Relaxed structures from a DFT study of the aqueous equilibrium [Cu(H2O)4]⁺ + C5H10NO2S⁻ ⇌ [Cu(C5H10NO2S)(H2O)2] + 2 H2O; ligand, in any protonation state: L-methioninate

They can include metastable forms and fragments. Learned potentials proposed many of the starting structures.

A dissolved species (5 C, 1 Cu, 14 H, 1 N, 4 O and 1 S atoms, singlet), relaxed in B3LYP-D4 in a continuum of water:
26
pbc="F F F"
Cu 0.926 0.502 -0.979
N -0.928 -0.434 -1.177
C -1.796 -0.376 0.018
C -1.076 -0.883 1.282
C -0.107 0.066 1.991
S 1.516 0.385 1.206
C 2.327 -1.225 1.417
C -2.428 1.019 0.218
O -3.216 1.135 1.19
O -2.157 1.946 -0.602
H -0.759 -1.417 -1.4
H -1.436 -0.052 -1.977
H -2.663 -1.046 -0.131
H -1.853 -1.137 2.019
H -0.573 -1.834 1.038
H 0.117 -0.318 2.998
H -0.55 1.066 2.12
H 1.761 -2.022 0.917
H 3.322 -1.141 0.958
H 2.432 -1.445 2.489
O 2.299 0.199 -2.596
O 0.246 2.581 -1.57
H 3.131 -0.222 -2.328
H 1.945 -0.376 -3.292
H 0.197 2.65 -2.536
H -0.683 2.377 -1.275

A dissolved species (5 C, 1 Cu, 12 H, 1 N, 3 O and 1 S atoms, singlet), relaxed in B3LYP-D4 in a continuum of water:
23
pbc="F F F"
Cu -1.037 1.028 -0.655
N -0.236 -0.762 -1.406
C -0.23 -1.665 -0.239
C 0.913 -1.314 0.739
C 0.718 -0.136 1.697
S 0.492 1.536 0.984
C 2.065 1.767 0.111
C -1.594 -1.625 0.489
O -2.307 -0.587 0.351
O -1.887 -2.615 1.204
H 0.707 -0.693 -1.794
H -0.82 -1.157 -2.146
H -0.068 -2.708 -0.559
H 1.084 -2.196 1.376
H 1.836 -1.18 0.153
H -0.174 -0.279 2.327
H 1.583 -0.072 2.374
H 2.037 2.772 -0.332
H 2.896 1.704 0.828
H 2.19 1.021 -0.685
O -2.349 2.287 -1.68
H -2.665 3.038 -1.154
H -3.155 1.837 -1.982

A dissolved species (5 C, 1 Cu, 14 H, 1 N, 4 O and 1 S atoms, singlet), relaxed in B3LYP-D4 in a continuum of water:
26
pbc="F F F"
Cu 1.011 -0.924 -0.398
N 1.521 0.939 0.392
C 0.392 1.835 0.722
C -0.591 1.998 -0.453
C -1.551 0.839 -0.739
S -0.784 -0.518 -1.704
C -2.058 -1.794 -1.517
C -0.325 1.415 2.025
O 0.078 0.389 2.647
O -1.263 2.159 2.405
H 2.099 0.814 1.226
H 2.117 1.413 -0.29
H 0.783 2.845 0.938
H -0.017 2.256 -1.36
H -1.212 2.878 -0.232
H -2.403 1.202 -1.333
H -1.949 0.406 0.19
H -2.201 -2.042 -0.456
H -1.707 -2.682 -2.061
H -3.002 -1.443 -1.958
O 0.509 -1.991 1.525
O 2.663 -2.205 -0.898
H 1.304 -2.391 1.905
H 2.67 -2.485 -1.827
H 3.526 -1.782 -0.761
H 0.387 -1.131 2.011

A dissolved species (5 C, 1 Cu, 12 H, 1 N, 3 O and 1 S atoms, singlet), relaxed in B3LYP-D4 in a continuum of water:
23
pbc="F F F"
Cu 0.97 -0.383 1.219
N 0.39 1.485 0.479
C -1.059 1.343 0.231
C -1.333 0.519 -1.045
C -1.245 -1.007 -0.96
S 0.367 -1.761 -0.531
C 1.397 -1.221 -1.923
C -1.761 0.701 1.45
O -2.996 0.901 1.567
O -1.061 -0.014 2.226
H 0.859 1.781 -0.379
H 0.553 2.227 1.162
H -1.521 2.333 0.08
H -0.675 0.896 -1.845
H -2.362 0.745 -1.369
H -1.935 -1.403 -0.199
H -1.546 -1.442 -1.925
H 0.973 -1.601 -2.864
H 2.394 -1.657 -1.767
H 1.479 -0.127 -1.955
O 2.311 -0.793 2.757
H 2.955 -1.489 2.554
H 2.845 -0.032 3.037

A dissolved species with 12 outer waters (5 C, 1 Cu, 36 H, 1 N, 15 O and 1 S atoms, singlet), relaxed in B3LYP-D4 in a continuum of water:
59
pbc="F F F"
Cu 1.009 0.643 -1.441
N -0.131 2.34 -1.454
C -1.535 1.924 -1.648
C -1.828 1.551 -3.117
C -1.387 0.171 -3.611
S 0.4 -0.214 -3.607
C 1.039 1.034 -4.756
C -1.887 0.746 -0.725
O -3.103 0.509 -0.508
O -0.934 0.056 -0.256
H 0.123 3.007 -2.185
H -0.04 2.84 -0.562
H -2.216 2.75 -1.383
H -1.408 2.341 -3.759
H -2.919 1.593 -3.257
H -1.835 -0.63 -3.003
H -1.743 0.026 -4.642
H 0.564 0.915 -5.74
H 2.12 0.853 -4.847
H 0.874 2.049 -4.373
O 2.377 -0.492 -0.458
H 2.225 -1.443 -0.703
H 3.35 -0.308 -0.538
O 2.17 -0.489 2.29
H 2.196 -0.5 1.302
H 1.736 -1.34 2.537
O 4.904 -0.243 2.393
H 3.929 -0.394 2.474
H 5.316 -1.056 2.724
O -5.144 2.145 -1.328
H -4.397 1.554 -1.062
H -5.877 1.542 -1.519
O -2.295 -0.296 3.513
H -2.726 -0.743 2.745
H -1.536 0.191 3.114
O -0.701 -2.562 0.447
H -0.795 -1.604 0.228
H -0.251 -2.593 1.323
O 5.025 -0.027 -0.345
H 5.077 -0.074 0.643
H 5.301 0.873 -0.573
O -1.064 -2.299 4.843
H -1.545 -1.54 4.412
H -0.676 -1.928 5.65
O -3.382 -1.571 1.287
H -2.62 -2.139 1.063
H -3.322 -0.836 0.626
O -0.17 0.977 2.226
H -0.433 0.646 1.337
H 0.696 0.531 2.382
O 1.572 -2.992 -1.047
H 0.725 -2.928 -0.534
H 2.063 -3.719 -0.635
O 0.097 3.583 1.356
H 1.007 3.879 1.505
H 0.061 2.673 1.74
O 0.705 -2.747 2.851
H 1.133 -3.608 2.971
H 0.103 -2.63 3.635

A dissolved species with 12 outer waters (5 C, 1 Cu, 38 H, 1 N, 16 O and 1 S atoms, singlet), relaxed in B3LYP-D4 in a continuum of water:
62
pbc="F F F"
Cu 1.755 -1.694 0.166
N 0.028 -2.372 1.164
C -0.232 -1.746 2.476
C 0.947 -1.938 3.445
C 2.212 -1.104 3.231
S 3.301 -1.527 1.821
C 3.829 -3.204 2.265
C -0.669 -0.275 2.344
O -0.742 0.401 3.396
O -0.963 0.168 1.188
H 0.154 -3.375 1.313
H -0.8 -2.291 0.573
H -1.104 -2.234 2.953
H 0.582 -1.693 4.454
H 1.195 -3.011 3.472
H 2.844 -1.165 4.13
H 1.973 -0.041 3.077
H 2.976 -3.893 2.311
H 4.521 -3.535 1.478
H 4.354 -3.182 3.231
O 1.741 -2.296 -1.853
O 1.276 0.478 -0.307
H 0.802 -2.148 -2.152
H 2.282 -1.708 -2.4
H 1.16 0.688 -1.268
H 0.379 0.433 0.093
O -0.797 -0.095 -4.553
H -0.705 -0.22 -5.509
H -1.479 0.612 -4.429
O 0.432 2.887 3.17
H 1.142 2.713 2.506
H -0.035 2.023 3.262
O -0.769 -4.659 -1.691
H -0.813 -3.761 -2.084
H 0.129 -4.716 -1.333
O -2.539 -0.975 -0.739
H -3.076 -0.211 -1.06
H -1.979 -0.588 -0.028
O -0.797 3.197 -2.162
H -1.173 2.978 -1.266
H -0.621 4.149 -2.156
O -3.877 1.351 -1.465
H -3.31 1.871 -0.854
H -3.515 1.549 -2.356
O -0.834 -2.002 -2.57
H -0.865 -1.41 -3.355
H -1.447 -1.589 -1.905
O -2.506 1.926 -3.86
H -1.892 2.509 -3.346
H -2.918 2.496 -4.527
O -1.944 2.516 0.193
H -1.57 1.718 0.643
H -1.852 3.253 0.844
O -1.495 4.456 2.093
H -0.747 3.945 2.506
H -1.086 5.256 1.73
O 1.038 1.257 -2.887
H 0.447 2.017 -2.68
H 0.51 0.709 -3.508
O 2.428 2.322 1.317
H 2.673 3.097 0.791
H 2.042 1.68 0.668
